Y4AlCl5 (C2/m) by DFT (PBEsol) -> average DOS within approximately ±0.2 eV of the Fermi level 0.373 states/eV per atom, G_VRH 14.60 GPa, polycrystalline Young's modulus (Hill) 35.81 GPa, Poisson's ratio (Voigt–Reuss–Hill average) 0.226, polycrystalline longitudinal sound velocity 3.421 km/s, polycrystalline transverse sound velocity 2.034 km/s
SnSi3 (P1), neutral Sn vacancy (site 2 of 2), 32-atom cell by r²SCAN+rVV10 -> calculated electronic gap between occupied and empty levels 0.000 eV
Al2LaPt3 (P6/mmm, #191), Sn substitutional on Al (Sn_Al), 1 of 12 replaced by DFT (PBEsol) -> substitution energy E_sub 1.30 eV
(100)-oriented Ag2Ca3Zn surface (Cmmm, #65), 5.1 Å thick by hybrid DFT (HSE06) (remark: doubtful: it includes the strain energy of another functional's geometry) -> surface energy per unit area 0.56 J m-2